{"compound": "InGaZnO4 in the amorphous state", "system": "Zn atom (bonded to 4 O and 1 H; to 5 O without the defect; 2.18 Å from the defect) at an O vacancy holding two H (charge 0; as two H on metals; the missing O was bonded to 1 In, 1 Ga and 1 Zn; nearest metals Ga at 1.9 Å, Zn at 2.3 Å, In at 2.5 Å, Ga at 2.8 Å and Ga at 3.1 Å)", "method": "LAK on r²SCAN geometries", "remark": "such values missed their lab check; a learned potential made the glass; includes a lasting rearrangement of the glass", "⁶⁷Zn quadrupole coupling C_Q (eQV_zz/h) [MHz]": -30.1}